{"formula": "LaY6Te8", "sg": "Fm-3m", "xc": "r2SCAN+rVV10", "interband ε2 (0.5 eV)": 16, "interband ε2 (0.75 eV)": 4.4, "interband ε2 (1 eV)": 2.0, "interband ε2 (1.25 eV)": 1.4, "interband ε2 (1.5 eV)": 1.6, "interband ε2 (2 eV)": 1.9}
{"formula": "orthorhombic Ga9Pd2Dy3", "sg": "Immm", "xc": "DFT-r2SCAN", "electrons per atom (filled shells, Ga 4p)": 2.2, "band centre from the Fermi level (filled shells, Ga 4p) [eV]": -3.92}
{"formula": "orthorhombic copper(II) tantalate", "sg": "Pmmm", "xc": "r2SCAN+U", "mean Bader basin volume (Cu) [Å³]": 9.4, "mean Bader basin volume (Ta) [Å³]": 9.0, "mean Bader basin volume (O) [Å³]": 13.0}
{"formula": "orthorhombic Sn2NiSc", "sg": "Cmcm", "xc": "DFT-r2SCAN", "unscreened plasma energy of free electrons [eV]": 3.79, "least unscreened plasma energy over polarisations [eV]": 3.36, "lowest plasmon [eV]": 14.18, "sunlight absorbed by an opaque piece [%]": 45, "daylight through a 10 nm film [%]": 21, "width of hyperbolic range [eV]": 0.00}
{"formula": "hexagonal Al12Pt7Ba2", "sg": "P-6", "xc": "DFT-r2SCAN", "volume [Å³ per atom]": 17.8}
{"formula": "tetragonal Co2CaC2", "sg": "I4/mmm", "xc": "DFT-r2SCAN", "remark": "metallic, and in good metals electrons carry most of the heat", "bulk over shear modulus": 1.91, "longitudinal sound speed [km/s]": 6.96, "transverse sound speed [km/s]": 3.87, "mean sound speed [km/s]": 4.31, "Debye temperature [K]": 571, "minimum lattice thermal conductivity [W/(m K)]": 1.6}
{"formula": "orthorhombic Mo2InTlO8", "sg": "Pnma", "xc": "DFT-r2SCAN", "distance to the next valence band [eV]": 0.04}
{"formula": "tetragonal NbRh2Si", "sg": "P4/mmm", "xc": "DFT-r2SCAN", "nearest neighbours (Rh–Si) [Å]": 2.46, "nearest neighbours (Nb–Nb) [Å]": 2.83}
{"formula": "Rb3Ce3CrSe8", "sg": "R-3m", "xc": "r2SCAN+rVV10", "mean Bader basin volume (Rb) [Å³]": 28.9, "mean Bader basin volume (Ce) [Å³]": 20.7, "mean Bader basin volume (Cr) [Å³]": 11.8, "mean Bader basin volume (Se) [Å³]": 37.9}
{"formula": "V5WMn6", "sg": "Cmmm", "xc": "DFT-r2SCAN", "net moment [μB per atom]": 0.18}
{"formula": "rhombohedral InPb2NaI6", "sg": "R3", "xc": "r2SCAN+rVV10", "quadrupole coupling size (In) [MHz]": 20.0, "highest NQR line (In) [MHz]": 3.34}
{"formula": "orthorhombic Ir2Sr3Ge3", "sg": "Cmcm", "xc": "DFT-r2SCAN", "colour CIELAB (L*)": 72, "colour CIELAB (a*)": -1, "colour CIELAB (b*)": 5, "colour CIELAB (C*)": 5}
{"formula": "cubic Ga12PdSc4", "sg": "Im-3m", "xc": "DFT-r2SCAN", "reflectance (450 nm) [%]": 60, "reflectance (550 nm) [%]": 59, "reflectance (633 nm) [%]": 61, "reflectance (650 nm) [%]": 61}
{"formula": "cubic barium orthotellurate", "sg": "Fm-3m", "xc": "DFT-r2SCAN", "distance to the next valence band [eV]": 0.00}
{"formula": "perovskite InCoO3", "sg": "Pnma", "xc": "r2SCAN+U shifted to the HSE06 gap", "refractive index at 589 nm (along a)": 2.51, "refractive index at 589 nm (along b)": 2.49, "refractive index at 589 nm (along c)": 2.46}
{"formula": "tetragonal Bi2LaO4Cl", "sg": "P4/mmm", "xc": "r2SCAN shifted to the HSE06 gap", "theoretical onset above band gap [eV]": 0.68, "onset of direct absorption at 10 per μm [eV]": 4.22, "direct absorption at 589 nm [per μm]": 0.00, "efficiency of an ideal solar cell 0.5 μm thick by direct absorption [%]": 4.4}